Si_Hf in the TaC(001)–m-HfO₂(001)–TaC(001) capacitor stack, 3.2 Å from the electrode's outer plane at interface 1, in the monoclinic HfO2, at a site bonded to 1 C + 5 O, 7.5×10¹³ per cm²; HSE06 (remark: one site in one model; the defect moves or rebonds away from this site; includes another atom's leaving its site); Bader electrons gained by the electrode from the defect -0.70; net Bader charge of the Si atom 2.00 e